Task: estimate the r2SCAN on r2SCAN+rVV10 geometries result for a surface Si atom (bonded to 3 O, and to O of the adsorbate; 2.0 Å below the adsorbate-free surface's top heavy atom) beside reacted HCOOH (turned into C2H5O2 (with CH3 from the slab, on Si)) on a-SiO2 with CH3 bonded to surface Si at 4.1 groups/nm² (adsorbed at an areal density of 0.69/nm²) (remark: one small patch, and a learned potential made the glass; other products may be lower).
Answer: ground-state q_Bader(Si) 3.23 e and atoms-in-molecules (AIM) charge on Si with the core vacancy present and its charge counted 3.48 e